First-principles data

When MgMoO₄ (magnesium molybdate) (space group P-1, no. 2) is calculated with DD-r2SCANH with spin-orbit coupling, the excess of the least direct gap over the band gap by DD-r2SCANH is 0.09 eV.